When tetragonal (P42/nmc) HfO2 with Gd on 6.25% of the cation sites, Sc on 6.25% of the cation sites and compensating vacancies on 3.12% of the O sites (stress-free, one quasi-random Hf28Gd2Sc2O62 cell) is calculated with DFT-LDA (remark: not checked against measurements; the tetragonal cell is distorted, and is tetragonal only on average), the shortest lattice parameter of the pseudocubic cell is 5.048 Å, the intermediate-length cell edge in the pseudocubic setting is 5.052 Å and the longest pseudocubic axis is 5.073 Å.
When a bilayer of WSSe (Se-W-S from the bottom) on MoSSe (S-Mo-Se from the bottom) with its upper layer shifted 5/6 of the cell's long diagonal from AbA AbA stacking (sites lettered from the bottom, anions in capitals, strained to a common lattice, AbA BcB is at 1/3) is calculated with r2SCAN+rVV10 (remark: not checked against measurements), the relative energy with respect to AbA BcB stacking is 38.64 meV per unit cell, the perpendicular distance between facing atomic planes of neighbouring layers is 3.641 Å and the out-of-plane potential difference (top minus bottom, in vacuum) is 51.3 mV.
When anatase-phase TiO2 in which silicon replaces 1 of the titanium atoms in 8 formula units ((001) film, -2% epitaxial strain, P-42m phase, ideal anatase axes, a ≤ b) is calculated with GGA-PBEsol (remark: the same calculation in r2SCAN+rVV10 missed its lab check; r2SCAN+rVV10 missed a lab check of how strain shifts anatase's soft mode), the soft TO mode frequency for E ∥ a is 268 cm⁻¹, the soft-mode frequency (E ∥ b) is 268 cm⁻¹, the frequency of the soft mode polarized along c is 233 cm⁻¹, the soft-mode fraction of the ionic dielectric constant along a is 0.23, the proportion of the ionic dielectric response along b arising from the soft phonon is 0.23 and the relative weight of the soft mode in the phonon part of the permittivity (E ∥ c) is 0.11.
We ran LC-ωPBE-D3(BJ)/SMD//B3LYP-D4 on neutral aqueous hydrolysis of SiF3–GeH3 (a cluster mimicking SiGe) at the Si–Ge bond (3 additional explicit water molecules, pure water, associative mechanism) (remark: this method missed its lab check; the change with temperature is unreliable; ωB97M-V's barriers for Ge and SiGe are far above those from measured etch rates) and found that its base-10 logarithm of the per-bond Eyring rate (s⁻¹) in neat water at 80 °C is -2.3 and its base-10 logarithm of the per-bond Eyring rate (s⁻¹) in neat water at 160 °C is -0.9.
We ran r2SCAN (VASP) on Te_Ag at the (111) intrinsic stacking fault in Ag (space group Fm-3m) (remark: this method missed its lab check) and found that its Δγ per 1% of sites (dilute random solution estimate) is -4.0 mJ/m².
When a substitutional Mg impurity at the Zn site paired with F in an interstitial position in ZnGaInO4 (space group P2/m) (-1 charge state, Ga and Zn arranged in ordered rows) is calculated with r²SCAN, the avg. Bader charge (3 O sites, 2.0 Å from defect center) is -1.34 e, the net Bader charge of one gallium atom located 2.5 Å from the centre of the defect is 1.98 e, the net Bader charge of one zinc atom located 2.5 Å from the centre of the defect is 1.38 e, the net Bader charge of one oxygen atom located 2.7 Å from the centre of the defect is -1.35 e, the net Bader charge of one oxygen atom located 3.0 Å from the centre of the defect is -1.37 e and the avg. Bader charge (3 O sites, 3.1 Å from defect center) is -1.28 e.
We ran r2SCAN on HSE06 geometries on a vacancy of N in wurtzite AlN (space group P63mc) (charge +2, spin 1/2, about C3v symmetry, nucleus: Al with 3 N at 1.82 Å, 3.66 Å from the atom with the most spin) and found that its ²⁷Al nuclear quadrupole coupling constant (NQCC) is 27.1 MHz and its Voronoi spin population of the atom is 0.069 electrons.
We ran PBE0-D3(BJ)//ωB97X-D3(BJ) on the gas-phase dissociative ionization e⁻ + ZnCpMe → ZnCp + CH3⁺ + 2 e⁻ (remark: not checked against measurements) and found that its thermochemical onset at 0 K is 12.96 eV.